Computed values

Compound  Theory  Remark  High-pressure-limit log₁₀(reaction efficiency per collision) at 100 °C  High-pressure-limit log₁₀(reaction efficiency per collision) at 200 °C  High-pressure-limit log₁₀(reaction efficiency per collision) at 300 °C  High-pressure-limit log₁₀(reaction efficiency per collision) at 400 °C
gas-phase reaction WOCl₃F + HCl → WOCl₄ + HF  transition-state theory with Eckart tunneling on ωB97M-V//ωB97X-D3(BJ)  this method missed its lab check on rates  -11.6  -10.1  -9.1  -8.4
the gas-phase protolysis Si(CH3)3(N(CH3)2) + CH3CH2OH → Si(CH3)3(OCH2CH3) + HN(CH3)2  transition-state theory with Eckart tunneling on ωB97M-V//ωB97X-D3(BJ)  this method missed its lab check on rates  -17.1  -14.9  -13.4  -12.4